ωB97M-V//ωB97X-D3(BJ) predicts that the gas-phase dissociation BMe2(AsH3) → BMe(AsH3) + CH3 (remark: not checked against measurements; a ground state's spin is unsure; the neutral has a lower form) has an energy required to break the bond at T = 0 K of 3.53 eV.
r2SCAN+rVV10 gives polar orthorhombic Hf₀.₂₅Zr₀.₇₅O₂ (space group 29) with cation-site Ba at 6.25% and compensating O vacancies on 3.12% of the O sublattice (cell and ions relaxed to zero stress, single Zr₂₃Hf₇Ba₂O₆₂ SQS cell, single-domain state, 1 along the long axis, 3 along P measured from the fluorite phase) (remark: not checked against measurements) a piezoelectric strain coefficient d33 of -3.0 pm/V, a piezoelectric strain coefficient d31 of -1.9 pm/V, a piezoelectric strain coefficient d32 of -5.2 pm/V, a piezoelectric strain coefficient d15 of -4.3 pm/V, a piezoelectric strain coefficient d24 of 5.7 pm/V and an effective piezoelectric coefficient d33,f of a clamped film along c of -5.18 pm/V.
a collision-limit estimate on r2SCAN-D4//PBE0-D3(BJ) gives the gas-phase reaction [YMe3]2 → 2 YMe3 (remark: not checked against measurements) a log10 k∞ (s⁻¹), upper bound, 200 °C of -5.3, a log10 k∞ (s⁻¹), upper bound, 300 °C of -1.0 and a log10 k∞ (s⁻¹), upper bound, 400 °C of 1.9.
r2SCAN+rVV10 gives GaN, layered hexagonal, buckling suppressed by constraint, cation-site dopants Ca (25%) and Ta (12.5%) (fully relaxed, single Ga₃₀Ca₁₂Ta₆N₄₈ SQS) an effective CN of N of 3.8 and an average bond length of N of 2.043 Å.